First-principles data

Q: What does rev-vdW-DF2 give for Cl substituting for Ni at the coincidence interface of Pnma NiSi(010) with two sheets of graphene (one solute atom per 1.13 nm², matched at 4:21 surface cells, rotated by 12.6°, graphene strained by 2.4% and 1%) (remark: not checked against measurements; an idealized interface, with no sites tried inside the graphene; the solute relaxes over 1 Å off that site)?
A: The impurity segregation energy at the most favourable site with respect to a substitutional lattice site in bulk NiSi (negative = exothermic) is -5.19 eV.